DFT results

Cl-Si(100) surface (2×1, 1 Cl on each dimer atom), etch step (*O)(*Si)(*SiCl)SiCl + Cl2(g) → (*O)(*SiCl)SiCl2 + *SiCl (Cl2 breaking the Si-Si back bond; O inserted in one of its back bonds), supercell cross-section 1.18 nm² / r2SCAN+rVV10 / zero-point correction to the reaction energy (from the separated reactants to the product) 0.05 eV
bare AlN(10-10), etch step *AlCl + HCl(g) → *AlCl-Cl + H (on 1 N), where Cl is shared with Al (HCl splitting its H-Cl bond; once the site has reacted with 1 HCl), 0.93 nm² cell / r2SCAN+rVV10 (remark: other bonds change too; the product isn't quite the equation's) / zero-point correction to the reaction energy (from the separated reactants to the product) 0.14 eV